Calculated properties

When Y2PdCu2 [C2/m] is calculated with r2SCAN, the number of 4d electrons per yttrium atom in filled states is 2.1, the centroid of the occupied Y 4d PDOS (E_F = 0) is -2.22 eV, the number of 4d electrons per palladium atom in filled states is 9.4, the centroid of the occupied Pd 4d PDOS (E_F = 0) is -3.55 eV, the number of 3d electrons per copper atom in filled states is 9.7 and the centroid of the occupied Cu 3d PDOS (E_F = 0) is -3.17 eV.
When Cs₂In₂As₂O₇ [Imm2] is calculated with r2SCAN, the b-axis electron effective mass is 1.0 mₑ, the electron effective mass along [001] is 1.2 mₑ and the electron m* (∥ a) is 1.4 mₑ.
We ran r2SCAN on Ni₂Pt₃Cu₄ [C2/m] and found that its nickel site moment is 0.84 μB.
We ran r2SCAN on Ti4GeSi3 [P21/m] and found that its orbital-resolved DOS at E_F for Ti 3d (eV⁻¹ per Ti atom) is 0.39, its orbital-resolved DOS at E_F for Ge 4s (eV⁻¹ per Ge atom) is 0.003, its orbital-resolved DOS at E_F for Ge 4p (eV⁻¹ per Ge atom) is 0.039 and its orbital-resolved DOS at E_F for Si 3p (eV⁻¹ per Si atom) is 0.039.
When SrCa2InN [P4/mmm] is calculated with r²SCAN+rVV10, the N-site V_zz is 0.50 ×10²¹ V/m², the η of the EFG at N is 0.66, the N NQCC (absolute value) is 0.249 MHz and the frequency of the uppermost N NQR line is 0.228 MHz.
When Fe₇O₂F₁₄ [P1̄] is calculated with r²SCAN+U, the Weiss temperature θ_W is -385 K.
When Na₂CaPaF₈ [I4̄m2] is calculated with r2SCAN, the opposite-spin valence band edge below the VBM is 5.35 eV and the opposite-spin conduction band edge above the CBM is 0.63 eV.
We ran r2SCAN on Pd₇ZnAs₂ [I4/mmm] and found that its volume is 16 Å³ per atom.